Calculations on C5GeSi4 (I-4, No. 82) with PBEsol yield a hole effective mass m_h* harmonically averaged over directions of 0.467 m0.

With PBE, we obtain for LaYAl2O6 (lanthanum yttrium aluminum oxide) (P4/mmm, No. 123) (5 GPa) (remark: doubtful) a hole effective mass m_h* harmonically averaged over directions of 0.857 m0.

Calculations on GeN8Sn5 (F-43m, No. 216) (-1.5% [001] uniaxial strain) with r2SCAN (remark: doubtful) yield a hole effective mass m_h* harmonically averaged over directions of 0.772 m0.

Calculations on KLaTi2O6 (potassium lanthanum titanium oxide) (Amm2, No. 38) (under +1.2% shear between [001] and [100]) with r2SCAN+rVV10 (remark: doubtful) yield a hole effective mass m_h* harmonically averaged over directions of 1.270 m0.

Calculations on ScLaBiFeO6 (R3) (+1.6% biaxial strain in the (0001) plane) with PBEsol (remark: doubtful) yield a hole effective mass m_h* harmonically averaged over directions of 5.896 m0.

With PBE, we obtain for Cu2GaAlS4 (copper gallium aluminum sulfide) (I-4, No. 82) a hole effective mass m_h* harmonically averaged over directions of 0.526 m0.

With PBE+D3(BJ), we obtain for Hf4SSe7 (Cm, No. 8) (+2.4% (100) biaxial strain) a hole effective mass m_h* harmonically averaged over directions of 0.441 m0, a total energy per atom referenced to zero strain of 10.67 meV/atom and an average in-plane normal stress (+ tensile, − compressive) of 3.143 GPa.

With PBE+D3(BJ), we obtain for CsBiO2 (cesium bismuth oxide) (R-3m, No. 166) a hole effective mass m_h* harmonically averaged over directions of 1.433 m0, a Voigt–Reuss–Hill shear modulus of 36.12 GPa, a Young's modulus (Voigt–Reuss–Hill average) of 92.26 GPa, a C11 of 130.7 GPa and a C12 of 44.06 GPa.

Calculations on InAlSb2 (indium aluminum antimonide) (R3m, No. 160) with r2SCAN yield a hole effective mass m_h* harmonically averaged over directions of 0.103 m0.

With PBE, we obtain for O5SbTa (Cmcm, No. 63) (remark: doubtful) a hole effective mass m_h* harmonically averaged over directions of 1.610 m0.

With PBEsol, we obtain for TiO2-II (Pbcn) (+1% uniaxial strain along [010]) a hole effective mass m_h* harmonically averaged over directions of 1.088 m0, a total energy per atom referenced to zero strain of 0.585 meV/atom and a stress along the uniaxial loading direction (positive for tension) of 2.055 GPa. In the lab, unstrained TiO2 (anatase, I41/amd) shows a hole mass of 0.8 m_e.

Calculations on SrCaHf2O6 (strontium calcium hafnium oxide) (Fm-3m, No. 225) with SCAN (remark: doubtful) yield a hole effective mass m_h* harmonically averaged over directions of 1.258 m0.